DFT results

Si(111) with an overlayer of SiO2 (model 2), Si atom (bonded to 1 O at 1.55 Å and 3 Si at 2.36 to 2.41 Å; 1.5 Å from the defect's centre; 0.7 Å into the Si from the interface) at an O dangling bond (backed by one Si) (charge -1; 0.8 Å into the amorphous SiO2 from the interface) in a stack; HSE06 (remark: one small model of the interface); intrinsic-atomic-orbital (IAO) charge of Si (ground state): 0.73 e